Simulation summary

1. Rh-Co compound RhCo (space group #194), (10-10) facet, 6.9 Å film: MACE-MPA-0 (machine-learned potential) surface energy σ 1.88 J/m^2